Calculated properties

α-cristobalite SiO2(101) with 4.9 single silanols per nm², band of the bend of OH bonded to Si and Zr (mixed with the Si-O stretch of OH bonded to Si; one mode per cell) at the reacting site before the step Zr-O-H* + Hf(NMe2)4 → Zr-O-Hf(NMe2)3* + HNMe2 (earlier: ZrCl4 binds at O-H and loses Cl as HCl, then H2O replaces the grafted group's Cl with OH, releasing HCl (three times)), 1.6 nm² cell / DFT (PBEsol) (remark: not checked against measurements; rough, from few k-points) / infrared intensity (per cell, summed over both in-plane directions) 250 km/mol